First-principles data

| compound | space group | system | theory | remark | result |
|---|---|---|---|---|---|
| dysprosium oxide | Ia-3 | H substitutional on O (H_O) | DD-RSH-CAM | a further charge may be stable; this method missed its lab check | highest stable defect charge state 1 e; lower end of the stable charge-state range -1 e |
| zinc oxide | - | Cl substitutional on O (Cl_O) | HSE | a further charge may be stable; this method missed its lab check | highest stable defect charge state 1 e; lower end of the stable charge-state range 0.00 e |
| tetragonal barium titanate | - | P substitutional on Ti (P_Ti) | DD-RSH-CAM | the perfect host is probably unstable at 0 K; this method missed its lab check | highest stable defect charge state 1 e; lower end of the stable charge-state range 0.00 e |
| wurtzite beryllium oxide | - | In substitutional on Be (In_Be) | DD-RSH-CAM | a further charge may be stable; this method missed its lab check | highest stable defect charge state 1 e |
| indium phosphide | - | Pt at an interstitial site (Pt_i) | r2SCAN+rVV10 with HSE06 band edges | a lower state may be missing; a further charge may be stable; a charge may not be stable | highest stable defect charge state 2 e |
| ZnInGaO4 | R3m | Ge on Ga's site | HSE | a further charge may be stable; this method missed its lab check | highest stable defect charge state 1 e; lower end of the stable charge-state range 0.00 e |
| zinc-blende boron phosphide | - | Ge substitutional on B (Ge_B) | r2SCAN with HSE06 band edges | a further charge may be stable; this method missed its lab check | highest stable defect charge state 1 e; lower end of the stable charge-state range 0.00 e |
| monoclinic zirconia | - | Cu substitutional on Zr (Cu_Zr) | HSE | the carriers may be the host's own; a charge may not be stable; a further charge may be stable; this method missed its lab check | highest stable defect charge state 3 e |
| cubic diamond (carbon) | - | Nb substitutional (Nb_C) | r2SCAN with HSE06 band edges | - | highest stable defect charge state 1 e; lower end of the stable charge-state range -1 e |
| 2H-MoSe2 | P63/mmc | Ta on Mo's site | DD-RSH-CAM | this method missed its lab check | highest stable defect charge state 0.00 e; lower end of the stable charge-state range -1 e |
| indium arsenide | - | I substitutional on As (I_As) | r2SCAN+rVV10 with HSE06 band edges | a further charge may be stable; this method missed its lab check | highest stable defect charge state 2 e; lower end of the stable charge-state range 0.00 e |
| germanium | - | C at an interstitial site (C_i) | DD-RSH-CAM | a lower state may be missing; this method missed its lab check | highest stable defect charge state 1 e; lower end of the stable charge-state range -1 e |
| 2H-molybdenum ditelluride | - | Zn at an interstitial site (Zn_i) | HSE | a further charge may be stable; a lower state may be missing; this method missed its lab check | highest stable defect charge state 2 e; lower end of the stable charge-state range 0.00 e |
| hexagonal lanthanum oxide | P-3m1 | B at an interstitial site (B_i) | DD-RSH-CAM | a lower state may be missing; a further charge may be stable; this method missed its lab check | highest stable defect charge state 3 e; lower end of the stable charge-state range -3 e |
| sellaite (magnesium fluoride) | - | Sn substitutional on Mg (Sn_Mg) | DD-RSH-CAM | - | highest stable defect charge state 2 e; lower end of the stable charge-state range -2 e |
| indium nitride | - | P at an interstitial site (P_i) | DD-RSH-CAM | a lower state may be missing; the guest may have taken a host atom's site; this method missed its lab check | highest stable defect charge state 5 e |
| bixbyite scandium oxide | - | S substitutional on O (S_O) | r2SCAN with HSE06 band edges | a further charge may be stable | highest stable defect charge state 6 e; lower end of the stable charge-state range 0.00 e |
| arsenic triselenide | C2/m | H at an interstitial site (H_i) | r2SCAN+rVV10 with HSE06 band edges | a lower state may be missing; this method missed its lab check | highest stable defect charge state 1 e; lower end of the stable charge-state range -1 e |
| GaAl7N8 | Cm | Mo at an interstitial site (Mo_i), an ordered alloy | DD-RSH-CAM | a lower state may be missing; the guest may have taken a host atom's site; a further charge may be stable; this method missed its lab check | highest stable defect charge state 5 e |
| HZO | P21 | P at an interstitial site (P_i), an ordered alloy | r2SCAN with HSE06 band edges | a lower state may be missing | highest stable defect charge state 5 e |
| PZT 50/50 | R3m | Al substitutional on Pb (Al_Pb), on the 3a site with 9 O neighbours at a mean 2.77 Å | r2SCAN with HSE06 band edges | a further charge may be stable; this method missed its lab check | highest stable defect charge state 1 e; lower end of the stable charge-state range 0.00 e |
| GeSi3 | P-4m2 | K substitutional on Ge (K_Ge), an ordered alloy | DD-RSH-CAM | this method missed its lab check | highest stable defect charge state 1 e; lower end of the stable charge-state range -1 e |
| aluminum arsenide | - | Cl at an interstitial site (Cl_i) | r2SCAN with HSE06 band edges | a lower state may be missing | highest stable defect charge state 1 e; lower end of the stable charge-state range -1 e |
| zinc selenide | - | Ni substitutional on Zn (Ni_Zn) | HSE | this method missed its lab check | highest stable defect charge state 0.00 e; lower end of the stable charge-state range -1 e |
| 3R-MoS2 | R3m | interstitial Mg | r2SCAN+rVV10 with HSE06 band edges | a lower state may be missing; a further charge may be stable | highest stable defect charge state 2 e; lower end of the stable charge-state range 0.00 e |
| Si2ON2 | Cmc21 | As on N's site | r2SCAN with HSE06 band edges | a further charge may be stable | highest stable defect charge state 2 e; lower end of the stable charge-state range -2 e |
| MgAl2O4 spinel | Fd-3m | As on Mg's site | HSE | - | highest stable defect charge state 3 e; lower end of the stable charge-state range -1 e |
| cubic SrTiO3 | Pm-3m | interstitial Cu | r2SCAN with HSE06 band edges | a further charge may be stable; a lower state may be missing | highest stable defect charge state 3 e; lower end of the stable charge-state range 0.00 e |
| silicon | - | K substitutional (K_Si) | HSE | a charge may not be stable; a further charge may be stable | highest stable defect charge state 1 e |
| Ta3N5 | Cmcm | interstitial Ru | r2SCAN with HSE06 band edges | a lower state may be missing; a charge may not be stable; a further charge may be stable | highest stable defect charge state 6 e |
| ScAl7N8 | Cm | H on N's site, an ordered alloy, on the 4b site with 3 Al + 1 Sc neighbours at a mean 1.91 Å | r2SCAN with HSE06 band edges | - | highest stable defect charge state 2 e; lower end of the stable charge-state range -2 e |
| YAl3N4 | Cm | Cu substitutional on Al (Cu_Al), an ordered alloy, on the 2a site with 4 N neighbours at a mean 1.96 Å | HSE | a charge may not be stable; the carriers may be the host's own; this method missed its lab check | highest stable defect charge state 4 e |